{"formula": "film of SiO2 on (110) Si0.75Ge0.25 fully strained to Si", "case": "Si atom (bonded to 3 O at 1.62 to 1.64 Å and 1 Si at 2.54 Å; 1.4 Å from the defect's centre; 2.2 Å into the amorphous SiO2 from the interface) at an O vacancy (charge 0; 0.9 Å into the amorphous SiO2 from the interface) in a stack", "xc": "HSE06 hybrid DFT", "remark": "one small model of the interface", "intrinsic-atomic-orbital (IAO) charge of Si (ground state) [e]": 1.48}